{"compound": "α-quartz GeO2", "space_group": "P3121, #152", "system": "V_O–V_O center, charge -1, spin 1/2, about C2 symmetry, nucleus: O with 2 Ge at 1.72 to 1.82 Å, 3.78 Å from the atom with the most spin, mean of 2 alike", "method": "r2SCAN on HSE06 geometries", "e²qQ/h for ¹⁷O [MHz]": -7.66, "Voronoi atomic spin population ρ [electrons]": 0.024}
{"compound": "the gas-phase dissociative electron attachment e⁻ + TiCl3(OEt) → TiCl3⁻ + OEt", "method": "B2GP-PLYP-D3(BJ)//ωB97X-D3(BJ)", "remark": "not checked against measurements; a structure keeps a stray imaginary mode", "thermochemical threshold at 0 K [eV]": 2.32}